monoclinic Li4Mn3CrO8 [C2/m] | PBEsol+DMFT at 600 K, paramagnetic | maximum DMFT instantaneous local moment √⟨m_z²⟩: 3.96 Bohr magnetons | largest long-lived local moment of the paramagnet along a single axis from dynamical mean-field theory: 3.9 Bohr magnetons | paramagnetic bandgap E_g calculated with DMFT: 2.1 eV